PBEsol+D3(BJ) predicts that SrClI (space group C2/m, No. 12) has a lowest optical phonon at the zone centre (negative if imaginary) of 43.87 cm⁻¹.

PET-OMat-S (machine-learned potential) predicts that Rh₂Pt₃ (space group R3̄m, No. 166) has a lowest optical phonon at the zone centre (negative if imaginary) of 45.15 cm⁻¹.

MACE-MPA-0 (machine-learned potential) predicts that Ba₂Cd₂As₂O (space group I4/mmm, No. 139) has a lowest optical phonon at the zone centre (negative if imaginary) of 17.93 cm⁻¹.

SevenNet-0 (machine-learned potential) gives La₆GeAs₂ (space group Amm2, No. 38) a lowest optical phonon at the zone centre (negative if imaginary) of 32.51 cm⁻¹.

r²SCAN+D3(BJ) gives C₂₆H₁₀N₄ (space group P1̄, No. 2) (P = 8 GPa) a lowest optical phonon at the zone centre (negative if imaginary) of 62.73 cm⁻¹.

MACE-MPA-0 (machine-learned potential) predicts that BaSeP₂O₈ (space group C2/m, No. 12) has a lowest optical phonon at the zone centre (negative if imaginary) of -72.88 cm⁻¹.

HSE predicts that Ta₂IrO₆ (space group P3̄m1, No. 164) has a lowest optical phonon at the zone centre (negative if imaginary) of 79.65 cm⁻¹.

MACE-MPA-0 (machine-learned potential) gives CoFe₆ (space group R3̄m, No. 166) a lowest optical phonon at the zone centre (negative if imaginary) of 38.56 cm⁻¹.

PET-OMat-S (machine-learned potential) gives Mg₆RuS₆O₂ (space group I4/mmm, No. 139) a lowest optical phonon at the zone centre (negative if imaginary) of -207.4 cm⁻¹.

GGA-PBEsol predicts that Ru₂PtAl₃ (space group P4/mmm, No. 123) has a lowest optical phonon at the zone centre (negative if imaginary) of 89.56 cm⁻¹.

PET-OMat-S (machine-learned potential) predicts that MgSnBi₂ (space group P4/mmm, No. 123) has a lowest optical phonon at the zone centre (negative if imaginary) of 29.52 cm⁻¹.

HSE predicts that Y₂PdZn (space group P4/mmm, No. 123) has a lowest optical phonon at the zone centre (negative if imaginary) of 83.68 cm⁻¹.

EAM (force field) gives Co₂Pt₂Ni₃ (space group Cmmm, No. 65) a lowest optical phonon at the zone centre (negative if imaginary) of -40.20 cm⁻¹.

WC predicts that BaIn₃ (space group Pm3̄m, No. 221) has a lowest optical phonon at the zone centre (negative if imaginary) of 30.31 cm⁻¹.

GGA-PBEsol predicts that Pt₂Cu₂Zn (space group R3̄m, No. 166) has a lowest optical phonon at the zone centre (negative if imaginary) of 47.31 cm⁻¹.

SevenNet-l3i5 (machine-learned potential) gives Sr₂InBiO₂Te₃ (space group Cm, No. 8) a lowest optical phonon at the zone centre (negative if imaginary) of 36.78 cm⁻¹.